First-principles data

formula & case & method & remark & participation of the named motion in the band [%] \\
\hline
adsorbate-free Ir(111) & band of the skeletal bend at Ti bonded to three Ir and three N (one mode per cell) at the reacting site after the step Ti(NMe2)4 → Ti(NMe2)3* + NMe2*, cell area 1.0 nm² & r2SCAN+rVV10 & the product may have lower forms & 23 \\
α-cristobalite SiO2(101) with 4.9 single silanols per nm² & band of the symmetric Ru-C stretch of CH bonded to two C and Ru (one mode per cell) at the reacting site before the step O-Ru(C5H5)* + H2O → O-Ru(OH)* + CpH (earlier: RuCp2 binds at O-H and loses Cp as CpH), 1.6 nm² cell & r2SCAN+rVV10 & less sure, as it couples to atoms that were held & 67 \\
adsorbate-free Ru(0001) & band of the antisymmetric stretch of H bonded to Ru and Si (mixed with the bend of SiH bonded to three Ru; symmetric stretch of H bonded to Ru and Si; one mode per cell) at the reacting site before the step SiH3* → SiH2* + H* (earlier: SiH4 dissociates at its bond to H), cell area 1.0 nm² & r2SCAN+rVV10 & other bonds also changed, which the equation doesn't show & 40 \\
adsorbate-free Mo(110) & band of the rock of CH3 bonded to N (mixed with the antisymmetric N-C stretch of CH3 bonded to N; the 4th highest in wavenumber of 4 such; one mode per cell) at the reacting site before the step NMe2* → MeN=CH2* + H* (earlier: NMe2 is adsorbed alone), cell area 1.1 nm² & r2SCAN+rVV10 & - & 45 \\
NH$_2$/NH-terminated amorphous Si$_3$N$_4$ (4.3 NH$_2$/nm², 4.3 NH/nm²) & band of the scissor of NH2 bonded to Si (mixed with the scissor of NH2 bonded to Hf and Si; 3 modes per cell) at the reacting site after the step N-H* + HfCl4 → N-HfCl3* + HCl, cell area 1.2 nm² & r2SCAN+rVV10 & one small patch, and a learned potential made the glass; the product may have lower forms & 64 \\
clean hexagonal La$_2$O$_3$(0001) & band of the La-O stretch of O bonded to Hf and two La (mixed with the Hf-Cl stretch of Cl bonded to Hf; one mode per cell) at the reacting site after the step HfCl4 → HfCl3* + Cl*, cell area 1.2 nm² & r2SCAN+rVV10 & other bonds also changed, which the equation doesn't show; the product may have lower forms; less sure, as it couples to atoms that were held & 56 \\
Ge(100)-p(2×2) (clean, buckled dimers) & band of the skeletal bend at N bonded to two C, Ge and Hf (mixed with the Ge-N stretch of N bonded to two C, Ge and Hf; skeletal bend at Hf bonded to two Ge and three N; one mode per cell) at the reacting site after the step Hf(NMe2)4 → Hf(NMe2)3* + NMe2*, cell area 1.3 nm² & r2SCAN+rVV10 & the product may have lower forms & 33 \\
hydroxylated (111) facet of bixbyite-structured Y$_2$O$_3$ with 3.1 bridged OH groups/nm² & band of the skeletal bend at Y bonded to six O (mixed with the skeletal bend at Si bonded to three C and O; one mode per cell) at the reacting site after the step O-H* + SiMe3(NMe2) → O-SiMe3* + HNMe2, cell area 1.9 nm² & r2SCAN+rVV10 & the product may have lower forms; less sure, as it couples to atoms that were held & 35 \\
clean Si(001)-(2×1) surface & band of the Si-Si stretch of SiH3 bonded to Si (mixed with the motion of the slab's own bonds; one mode per cell) at the reacting site after the step SiH4(g) → SiH3* + H* (at the two atoms of one dimer (bare Si and bare Si)), cell area 2.4 nm² & r2SCAN+rVV10 & the product may have lower forms & 76 \\
amorphous HfO2 with 6.7 OH per nm² & band of the bend of OH bonded to two Hf (mixed with the antisymmetric Hf-O stretch of O bonded to two Hf; the 4th highest in wavenumber of 6 such; 5 modes per cell) at the reacting site before the step O-H* + O-HfCl3* → (O)2HfCl2* + HCl (earlier: HfCl4 binds at O-H and loses Cl as HCl), 1.2 nm² cell & r2SCAN+rVV10 & one small patch, and a learned potential made the glass & 74 \\
amorphous InGaZnO$_4$ with 6.9 OH/nm² & band of the rock of SiH2 bonded to two O (mixed with the skeletal bend at SiH2 bonded to two O; one mode per cell) at the reacting site after the step O-SiH2(NEt2)* + H2O → O-SiH2(OH)* + HNEt2 (earlier: SiH2(NEt2)2 binds at O-H and loses NEt2 as HNEt2), cell area 1.2 nm² & r2SCAN+rVV10 & one small patch, and a learned potential made the glass; the product may have lower forms & 56 \\
GaN(10-10), with one NH2 on each top Ga and one H on each top N & band of the bend of NH bonded to Ga and Si (the lower in wavenumber of 2 such; one mode per cell) at the reacting site after the step N-H* + SiMe3(NMe2) → N-SiMe3* + HNMe2, 1.0 nm² cell & r2SCAN+rVV10 & the product may have lower forms & 58 \\
anatase TiO$_2$(001) bearing 4.7 terminal OH per nm² & band of the torsion of OH bonded to Ti (mixed with the bend of OH bonded to Ti; the higher in wavenumber of 2 such; one mode per cell), cell area 1.3 nm² & r2SCAN+rVV10 & the real surface's full reconstruction is left out & 56 \\
hydroxylated (0001) surface of α-Al$_2$O$_3$ at a bridging OH coverage of 15.3 nm⁻² & band of the skeletal bend at CH bonded to two C and Ru (mixed with the antisymmetric Ru-C stretch of CH bonded to two C and Ru; 2 modes per cell) at the reacting site after the step O-H* + RuCp2 → O-Ru(C5H5)* + CpH, cell area 1.4 nm² & r2SCAN+rVV10 & the product may have lower forms & 56 \\
hydroxylated monoclinic ZrO$_2$(-111) slab carrying 4.5 bridging OH groups per square nanometer & band of the Zr-O stretch of OH bonded to Hf and Zr (one mode per cell) at the reacting site after the step O-HfCl3* + H2O → O-HfCl2(OH)* + HCl (earlier: HfCl4 binds at O-H and loses Cl as HCl), cell area 1.3 nm² & r2SCAN+rVV10 & the product may have lower forms; less sure, as it couples to atoms that were held & 68 \\
clean InAs(110) slab & band of the rock of CH3 bonded to Si (mixed with the antisymmetric Si-C stretch of CH3 bonded to Si; the 2nd highest in wavenumber of 3 such; 2 modes per cell) at the reacting site after the step SiMe3(NMe2) → SiMe3* + NMe2*, cell area 1.6 nm² & r2SCAN+rVV10 & the product may have lower forms & 46 \\
otherwise clean Si0.75Ge0.25(001)-2×1 & band of the bend of SiH bonded to three Si (mixed with the bend of SiH bonded to Ge and two Si; 2 modes per cell) at the reacting site before the step H* + H* → H2(g) (at the two atoms of one dimer (Si-H and Si-H)), cell area 2.4 nm² & r2SCAN+rVV10 & - & 73 \\